Calculated properties

1. BiScSe2Te, 2D sheet, two layers, turned 180°, Te over Sc: HSE06 hybrid DFT calculated lowest direct band-gap energy E_dir 0.706 eV
2. InGaSe2, sheet, two layers, turned 180°, Se over a hollow: HSEsol (remark: doubtful) electron affinity (EA) 4.49 eV
3. ordered HfGe0.5Si0.5O4 [I-4]: r2SCAN meta-GGA (remark: doubtful) mh* (harmonic average over directions) 1.477 mₑ
4. cubic perovskite barium metatitanate: DFT (PBEsol) (remark: doubtful) mh* (harmonic average over directions) 1.145 mₑ